DFT results

PBE gives Pb2SnF6 [Cmcm] a calculated VBM–CBM gap of 3.70 eV. r²SCAN predicts that ScAlSe₃ [R3c] has a net spin moment of 0.00 μB/atom. r²SCAN+D4 gives LiH2PO4 [P1] a net spin moment of 0.00 μB/atom. When Co2SiO4 (Fd-3m) is measured, the density is 5.174 g/cm³ (spinel, from X-ray cell). r²SCAN+U gives Co₂SiO₄ [Fd3̄m] a density of 5.15 g/cm^3 and a ΔE vs. competing phases of 24 meV per atom. r²SCAN+U gives Ag₂MnV₂O₈ [Cm] an average volume per atom of 13.1 Å³ per atom. r²SCAN+U predicts that ErCrO₄ [I4₁/a] has a density of 6.88 g/cm^3 and a ΔE vs. competing phases of 9 meV per atom. PBE gives CsAcCl4 [P4/mmm] a density of 3.95 g/cm^3, a ΔE vs. competing phases of 25 meV per atom and an energy of cohesion of 4.06 eV/atom. r²SCAN+rVV10 gives Rb₂SmScTe₄ [R3̄m] an average volume per atom of 36.1 Å³ per atom. r²SCAN predicts that Na₃CoO₄ [Pmn2₁] has a calculated VBM–CBM gap of 1.10 eV. HSE06 gives LiBaNbO₄ [I4̄] a net spin moment of 0.00 μB/atom. Experiment gives HfO2 (P21/c) a formation enthalpy of -1144.7 kJ/mol (monoclinic, 298 K). r²SCAN+rVV10 predicts that m-HfO₂ has a ΔH_f of -3.86 eV/atom. DD-r²SCANH predicts that Li2SiO3 [Cmc21] has a calculated VBM–CBM gap of 9.78 eV. r²SCAN gives Ca₄Rh₅Si₃ [C2/m] an average volume per atom of 17.1 Å³ per atom. r²SCAN predicts that EuB₂O₃F₂ [Pnc2] (remark: the magnetic order is undecided) has a max. atomic moment of 6.83 μB, a μ_0M_s of 1.05 T and a lowest energy among non-FM spin configurations, referenced to FM of 0.0 meV per magnetic atom. r²SCAN predicts that Cs₂RbYF₆ [P2₁/c] has a density of 4.12 g/cm^3, a ΔE vs. competing phases of -14 meV per atom and an energy of cohesion of 4.73 eV/atom. r²SCAN+rVV10 gives YZnAsO [P4/nmm] a net spin moment of 0.00 μB/atom.